Relaxed structures from a DFT study of interstitial F at the In core of the 90° Shockley partial in InP (F-43m)

They can include metastable forms and reference structures, such as a clean host or a free molecule. Learned potentials proposed many of the starting structures, and made any amorphous part.

The defect in the dipole's cell (FIn288P288, charge +2, net moment 1 μB), relaxed in r2SCAN:
577
Lattice="20.4103 -20.5032 0.021 22.9027 20.5032 -0.0398 0 0 16.707" pbc="T T T"
In 23.599 -16.646 0.014
In 25.879 -13.182 0.009
P 11.414 -10.667 0.022
P 18.672 -10.673 0.006
In 21.086 -9.819 0.005
P 21.135 -7.259 0.004
P 28.301 -7.261 0.004
In 8.946 -6.379 0.015
In 23.544 -6.393 0.003
In 30.7 -6.424 0.026
P 30.779 -3.86 0.011
P 37.69 -3.924 0.001
P 8.851 -3.816 0.01
P 23.692 -3.832 -0.003
In 3.958 -2.987 0.007
In 18.936 -2.988 0.001
In 26.1 -2.955 -0.008
P 19.386 -0.456 0.001
In 1.09 0.433 0.002
In 8.194 0.479 0.025
P 36.875 2.939 -0.006
P 22.079 2.996 -0.006
P 15.019 3.118 0.002
In 17.398 3.918 0.007
In 24.497 3.873 -0.01
P 24.601 6.426 -0.004
P 31.88 6.362 0.04
P 17.447 6.456 0.011
In 12.663 7.273 -0.012
In 19.84 7.294 0
In 27.022 7.27 0.002
In 34.303 7.251 -0.007
P 12.649 9.808 -0.008
P 19.842 9.842 0.006
P 27.052 9.831 -0.005
In 15.044 10.641 0.038
In 22.238 10.7 -0.007
In 29.47 10.683 0.008
P 29.436 13.249 -0.016
P 22.181 13.256 -0.014
In 17.391 14.033 -0.001
In 24.584 14.105 -0.021
In 19.636 17.498 -0.031
P 3.519 -0.447 0.079
In 31.864 3.783 0.114
P 15.004 13.185 0.092
In 14.567 0.609 0.218
In 33.182 -3.083 0.29
P 33.929 -0.612 0.902
In 12.078 0.597 1.51
P 36.001 -0.625 1.742
P 12.761 -3.731 1.947
In 12.673 -6.315 2.038
P 30.047 -0.494 2.007
In 25.396 0.451 1.994
In 40.844 0.452 2.04
P 11.437 3.039 2.04
In 9.058 7.303 2.041
In 23.222 17.514 2.048
P 22.842 20.061 2.05
P 17.621 -17.503 2.09
In 20.029 -16.642 2.097
P 19.908 -14.09 2.094
P 27.08 -14.047 2.074
In 15.025 -13.267 2.099
In 22.311 -13.234 2.096
P 15.034 -10.687 2.096
P 22.282 -10.678 2.091
P 29.446 -10.665 2.083
In 31.856 -9.884 2.093
In 10.212 -9.768 2.116
In 17.46 -9.825 2.096
In 24.679 -9.81 2.094
P 31.842 -7.35 2.096
P 17.517 -7.257 2.101
P 24.717 -7.258 2.089
P 10.23 -7.178 2.1
In 19.944 -6.405 2.095
In 27.118 -6.417 2.088
P 27.224 -3.859 2.078
P 5.224 -3.812 2.104
P 20.1 -3.844 2.1
In 36.511 -3.137 2.104
In 22.526 -2.964 2.083
In 29.62 -3.034 2.096
In 7.643 -2.914 2.133
In 15.288 -2.933 2.062
P 15.923 -0.444 2.119
P 22.955 -0.425 2.062
In 4.788 0.441 2.126
In 18.296 0.435 2.105
P 4.388 2.983 2.069
P 18.518 2.989 2.09
P 25.71 2.997 2.067
In 35.54 3.723 2.079
In 28.165 3.829 2.075
In 6.74 3.915 2.05
In 20.912 3.865 2.087
In 13.795 3.963 2.058
P 35.504 6.32 2.069
P 21.009 6.419 2.089
P 28.242 6.396 2.084
P 13.845 6.489 2.091
In 30.675 7.24 2.133
In 16.252 7.279 2.098
In 23.41 7.288 2.087
P 16.246 9.819 2.12
P 23.437 9.846 2.084
P 30.703 9.823 2.096
In 18.638 10.672 2.096
In 25.847 10.702 2.083
P 18.584 13.222 2.096
P 25.811 13.264 2.071
In 20.97 14.091 2.077
In 28.226 14.127 2.077
P 20.836 16.647 2.057
In 34.223 -6.531 2.226
P 7.254 -0.367 2.225
P 33.03 2.887 2.251
P 34.163 -3.994 2.412
In 32.35 0.419 2.652
P 12.346 -0.434 3.875
P 39.552 -0.437 4.049
In 28.831 0.433 4.041
In 37.073 0.431 3.989
In 11.636 -2.898 4.095
P 26.447 -0.437 4.133
P 14.933 2.98 4.123
P 36.844 2.974 4.149
P 7.88 3.105 4.146
In 39.281 3.843 4.129
In 10.258 3.967 4.118
P 10.256 6.499 4.127
P 24.438 16.653 4.14
In 19.633 17.529 4.132
P 21.228 -17.515 4.182
In 23.623 -16.652 4.185
P 16.271 -14.101 4.181
P 23.504 -14.101 4.182
In 18.69 -13.243 4.179
In 25.894 -13.236 4.178
P 11.418 -10.679 4.195
P 18.674 -10.683 4.179
P 25.851 -10.689 4.179
In 28.246 -9.86 4.176
In 13.832 -9.775 4.175
In 21.086 -9.827 4.179
P 21.139 -7.269 4.178
P 28.246 -7.322 4.179
P 13.862 -7.188 4.158
In 30.658 -6.585 4.191
In 16.312 -6.372 4.184
In 23.543 -6.398 4.176
In 9.026 -6.246 4.189
P 30.638 -4.063 4.169
P 37.7 -3.9 4.205
P 16.434 -3.805 4.192
P 23.685 -3.842 4.17
P 9.063 -3.633 4.189
In 3.935 -2.987 4.18
In 18.904 -2.97 4.181
In 26.092 -2.983 4.165
P 3.559 -0.44 4.174
P 19.37 -0.437 4.23
In 1.142 0.44 4.15
In 14.735 0.413 4.185
In 21.804 0.443 4.178
P 22.088 2.993 4.171
P 29.356 2.951 4.185
In 17.323 3.847 4.162
In 24.509 3.863 4.159
P 17.412 6.4 4.183
P 24.615 6.424 4.168
P 31.877 6.354 4.244
In 34.307 7.235 4.164
In 12.652 7.311 4.171
In 19.81 7.261 4.174
In 27.035 7.284 4.168
P 12.64 9.843 4.179
P 19.829 9.814 4.179
P 27.078 9.853 4.166
In 15.051 10.626 4.215
In 22.225 10.684 4.172
In 29.499 10.73 4.175
P 22.174 13.24 4.164
P 29.507 13.314 4.157
In 17.392 14.049 4.19
In 24.575 14.097 4.157
In 31.849 3.775 4.335
P 15.024 13.162 4.268
In 8.361 0.59 4.367
In 32.924 -3.119 4.492
P 32.25 -0.631 5.13
In 10.862 0.618 5.632
P 30.172 -0.628 5.952
P 36.119 -0.498 6.137
In 40.799 0.437 6.135
In 29.581 -3.122 6.243
In 25.363 0.464 6.249
P 11.43 3.057 6.176
In 13.809 3.892 6.194
In 28.13 3.859 6.247
P 13.836 6.435 6.241
In 9.062 7.294 6.228
P 25.801 13.245 6.243
In 20.968 14.096 6.248
In 28.215 14.101 6.238
P 20.827 16.654 6.224
In 23.214 17.521 6.223
P 22.827 20.07 6.17
P 17.594 -17.514 6.26
In 20.008 -16.654 6.262
P 19.896 -14.098 6.27
P 27.082 -14.055 6.278
In 15.067 -13.222 6.27
In 22.302 -13.243 6.267
P 15.05 -10.655 6.26
P 22.274 -10.686 6.27
P 29.448 -10.669 6.267
In 31.852 -9.865 6.294
In 10.214 -9.773 6.281
In 17.476 -9.815 6.266
In 24.67 -9.821 6.263
P 17.528 -7.254 6.259
P 24.704 -7.27 6.267
P 31.842 -7.329 6.303
P 10.228 -7.182 6.274
In 19.953 -6.405 6.265
In 27.107 -6.447 6.272
In 12.668 -6.314 6.266
P 27.189 -3.894 6.266
P 5.202 -3.845 6.257
P 20.105 -3.848 6.259
P 12.738 -3.724 6.274
In 22.531 -2.974 6.261
In 36.503 -3.045 6.277
In 7.61 -2.932 6.252
In 15.244 -2.942 6.302
P 7.031 -0.431 6.315
P 22.955 -0.436 6.265
In 4.646 0.437 6.295
In 18.153 0.438 6.3
P 4.386 2.99 6.26
P 18.481 2.982 6.258
P 25.69 3.007 6.257
In 20.895 3.85 6.254
In 35.634 3.846 6.279
In 6.751 3.904 6.253
P 20.997 6.407 6.262
P 28.231 6.418 6.264
P 35.553 6.406 6.255
In 16.235 7.261 6.269
In 23.404 7.272 6.254
In 30.662 7.266 6.308
P 16.24 9.804 6.301
P 23.431 9.831 6.257
P 30.698 9.841 6.27
In 18.635 10.655 6.267
In 25.843 10.684 6.253
P 18.589 13.203 6.268
In 34.234 -6.522 6.371
P 15.678 -0.398 6.396
P 33.216 2.943 6.433
P 34.187 -3.98 6.488
In 33.841 0.467 6.825
P 10.71 -0.401 8.079
In 29.13 0.439 8.194
In 37.356 0.406 8.169
In 25.882 -13.188 8.344
P 13.891 -7.231 8.333
In 3.949 -2.998 8.35
In 26.102 -2.957 8.346
In 11.287 -2.921 8.273
P 19.368 -0.456 8.342
P 39.743 -0.451 8.277
P 26.642 -0.43 8.264
In 1.058 0.433 8.329
In 21.777 0.447 8.332
P 36.874 2.938 8.347
P 7.942 3.008 8.328
P 22.072 2.994 8.345
P 29.39 2.98 8.313
P 14.954 3.135 8.338
In 10.291 3.93 8.26
In 17.375 3.896 8.348
In 24.492 3.871 8.342
In 39.285 3.855 8.324
P 24.598 6.425 8.349
P 10.258 6.462 8.312
In 12.66 7.268 8.329
In 34.304 7.25 8.347
P 12.648 9.803 8.345
P 27.053 9.831 8.348
In 22.23 10.69 8.345
P 22.174 13.247 8.339
P 29.442 13.253 8.337
In 24.577 14.096 8.33
P 24.442 16.653 8.312
In 19.634 17.497 8.321
P 21.208 -17.515 8.353
In 23.598 -16.644 8.352
P 16.276 -14.089 8.362
P 23.503 -14.09 8.356
In 18.694 -13.235 8.361
P 11.414 -10.668 8.375
P 18.672 -10.674 8.36
P 25.869 -10.644 8.353
In 13.839 -9.805 8.355
In 21.085 -9.82 8.358
In 28.275 -9.818 8.356
P 21.136 -7.26 8.359
P 28.302 -7.265 8.361
In 8.954 -6.37 8.362
In 16.334 -6.406 8.354
In 23.544 -6.395 8.357
In 30.7 -6.426 8.381
P 30.779 -3.861 8.366
P 37.689 -3.926 8.353
P 8.862 -3.802 8.354
P 16.482 -3.847 8.351
P 23.694 -3.834 8.352
In 18.933 -2.993 8.354
P 3.471 -0.464 8.353
In 8.254 0.456 8.352
P 17.425 6.437 8.361
P 31.881 6.362 8.393
In 19.825 7.28 8.351
In 27.02 7.27 8.354
P 19.833 9.829 8.359
In 15.043 10.638 8.388
In 29.472 10.685 8.36
P 15.003 13.183 8.444
In 17.389 14.031 8.351
In 14.656 0.629 8.504
In 31.865 3.783 8.468
In 33.182 -3.083 8.645
P 33.93 -0.613 9.258
In 11.944 0.622 10.044
P 36.003 -0.627 10.096
P 12.74 -3.73 10.3
In 25.39 0.45 10.346
P 17.618 -17.505 10.442
In 20.024 -16.643 10.445
P 19.907 -14.091 10.446
P 27.073 -14.042 10.422
In 22.309 -13.234 10.444
P 15.034 -10.686 10.449
P 22.282 -10.679 10.444
P 29.448 -10.685 10.442
In 31.855 -9.892 10.447
In 24.678 -9.813 10.444
P 24.718 -7.26 10.443
In 19.944 -6.406 10.449
In 27.118 -6.418 10.442
In 12.666 -6.321 10.391
P 27.225 -3.861 10.432
In 15.264 -2.969 10.417
In 22.526 -2.966 10.436
In 29.621 -3.035 10.45
P 30.05 -0.495 10.361
P 7.109 -0.428 10.438
P 22.946 -0.426 10.414
In 4.661 0.429 10.398
In 18.281 0.444 10.436
In 40.839 0.45 10.392
P 4.376 2.983 10.416
P 18.499 2.993 10.439
P 25.708 2.996 10.418
P 11.443 3.083 10.366
In 35.541 3.722 10.434
In 28.163 3.828 10.427
In 6.724 3.928 10.365
In 20.904 3.863 10.435
In 13.815 3.978 10.441
P 35.504 6.319 10.423
P 21.001 6.416 10.441
P 28.241 6.395 10.436
P 13.839 6.497 10.445
In 9.063 7.279 10.401
In 23.405 7.283 10.439
P 23.431 9.84 10.437
P 30.702 9.822 10.449
In 18.636 10.669 10.45
In 25.842 10.693 10.435
P 18.581 13.219 10.449
P 25.801 13.254 10.424
In 20.967 14.088 10.43
In 28.215 14.11 10.427
P 20.832 16.644 10.41
In 23.217 17.512 10.399
P 22.836 20.059 10.394
In 15.026 -13.267 10.452
In 10.21 -9.772 10.468
In 17.46 -9.826 10.451
P 31.841 -7.357 10.45
P 17.516 -7.257 10.456
P 10.225 -7.18 10.453
P 5.204 -3.832 10.456
P 20.099 -3.844 10.453
In 36.511 -3.139 10.457
In 7.626 -2.962 10.475
P 15.877 -0.458 10.456
In 30.674 7.239 10.486
In 16.252 7.278 10.454
P 16.243 9.817 10.473
In 34.222 -6.534 10.579
P 33.031 2.887 10.605
P 34.162 -3.998 10.766
In 32.351 0.419 11.007
P 12.474 -0.483 12.309
In 37.078 0.43 12.345
P 39.558 -0.437 12.409
In 28.83 0.432 12.393
P 21.219 -17.518 12.532
In 23.609 -16.651 12.534
P 16.272 -14.103 12.534
P 23.498 -14.101 12.534
In 18.691 -13.244 12.533
In 25.883 -13.232 12.528
P 11.418 -10.679 12.548
P 18.674 -10.685 12.533
P 25.849 -10.687 12.531
In 28.247 -9.866 12.529
In 13.832 -9.775 12.529
In 21.086 -9.828 12.532
P 21.139 -7.27 12.531
P 28.246 -7.327 12.532
P 13.86 -7.186 12.511
In 30.658 -6.587 12.544
In 16.311 -6.371 12.539
In 23.543 -6.399 12.528
In 9.02 -6.26 12.544
P 30.638 -4.065 12.522
P 16.431 -3.799 12.547
P 23.685 -3.843 12.523
P 9.053 -3.639 12.538
In 3.928 -2.992 12.535
In 18.904 -2.968 12.532
In 26.091 -2.983 12.517
In 11.624 -2.936 12.465
P 3.54 -0.441 12.519
P 26.445 -0.437 12.484
In 1.123 0.435 12.502
In 21.782 0.443 12.522
P 14.946 3 12.501
P 22.082 2.992 12.519
P 29.355 2.951 12.538
P 36.845 2.973 12.503
P 7.852 3.178 12.51
In 39.283 3.841 12.483
In 10.286 3.892 12.482
In 17.343 3.859 12.533
In 24.505 3.861 12.508
P 10.248 6.439 12.49
P 17.415 6.409 12.541
P 24.613 6.422 12.519
In 34.307 7.235 12.518
In 12.638 7.293 12.533
In 19.814 7.264 12.531
In 27.033 7.281 12.521
P 12.632 9.828 12.534
P 19.828 9.816 12.534
P 27.076 9.85 12.519
In 22.225 10.683 12.526
In 29.497 10.726 12.529
P 22.171 13.24 12.518
P 29.5 13.311 12.511
In 17.389 14.046 12.544
In 24.572 14.094 12.51
P 24.432 16.651 12.493
In 19.632 17.527 12.487
P 37.699 -3.903 12.559
P 19.335 -0.429 12.574
In 14.843 0.441 12.578
In 7.714 0.684 12.598
P 31.877 6.354 12.597
In 15.045 10.617 12.569
P 15.021 13.154 12.621
In 31.849 3.774 12.688
In 32.924 -3.121 12.845
F 9.723 0.282 12.95
P 32.25 -0.632 13.484
P 30.171 -0.628 14.304
In 11.363 0.586 14.307
P 36.12 -0.499 14.492
In 40.811 0.436 14.498
P 22.845 20.074 14.545
P 17.595 -17.515 14.615
In 20.009 -16.656 14.62
P 19.897 -14.1 14.625
P 27.071 -14.031 14.636
In 15.068 -13.223 14.623
In 22.301 -13.244 14.625
P 15.051 -10.656 14.613
P 22.273 -10.687 14.624
P 29.449 -10.679 14.618
In 31.851 -9.867 14.648
In 10.214 -9.774 14.635
In 17.477 -9.814 14.619
In 24.669 -9.821 14.618
P 17.529 -7.252 14.612
P 24.704 -7.27 14.62
P 10.227 -7.182 14.631
In 19.953 -6.403 14.616
In 27.106 -6.445 14.622
In 12.67 -6.321 14.625
P 27.188 -3.893 14.618
P 5.2 -3.842 14.612
P 20.105 -3.845 14.61
P 12.746 -3.726 14.638
In 29.581 -3.122 14.595
In 7.617 -2.952 14.604
In 22.53 -2.972 14.612
In 36.503 -3.046 14.631
P 22.944 -0.432 14.608
In 25.355 0.465 14.596
P 4.369 2.989 14.612
P 18.497 2.987 14.621
P 25.687 3.008 14.608
P 11.458 3.088 14.577
In 35.635 3.846 14.633
In 6.716 3.94 14.647
In 13.865 3.908 14.609
In 20.906 3.853 14.609
In 28.128 3.858 14.599
P 13.841 6.446 14.603
P 21.004 6.41 14.616
P 28.23 6.418 14.617
P 35.554 6.406 14.608
In 9.064 7.282 14.584
In 16.243 7.268 14.632
In 23.409 7.275 14.608
P 23.434 9.834 14.611
P 30.698 9.84 14.625
In 18.638 10.659 14.622
In 25.845 10.685 14.607
P 18.591 13.207 14.622
P 25.8 13.246 14.596
In 20.97 14.099 14.603
In 28.212 14.102 14.594
P 20.83 16.657 14.579
In 23.216 17.524 14.58
P 31.842 -7.331 14.656
In 34.234 -6.524 14.724
In 15.258 -2.917 14.66
P 6.972 -0.446 14.704
In 4.575 0.43 14.672
In 18.157 0.443 14.682
In 30.661 7.265 14.661
P 16.242 9.81 14.656
P 34.187 -3.982 14.842
P 15.697 -0.379 14.803
P 33.216 2.943 14.786
In 33.841 0.467 15.178
P 10.567 -0.472 16.464
In 29.127 0.44 16.545
In 37.358 0.407 16.523
In 11.282 -2.961 16.638
P 26.638 -0.428 16.612
P 39.746 -0.45 16.634
P 21.21 -17.517 16.711
P 16.277 -14.089 16.716
P 23.504 -14.091 16.714
In 18.695 -13.235 16.716
P 25.868 -10.639 16.709
In 13.841 -9.807 16.708
In 28.274 -9.813 16.703
P 13.895 -7.234 16.688
In 16.335 -6.401 16.707
P 16.487 -3.844 16.703
In 21.786 0.449 16.688
P 7.936 3.029 16.683
P 29.388 2.98 16.666
In 10.296 3.932 16.687
In 39.288 3.855 16.679
P 10.26 6.465 16.668
P 24.451 16.662 16.666
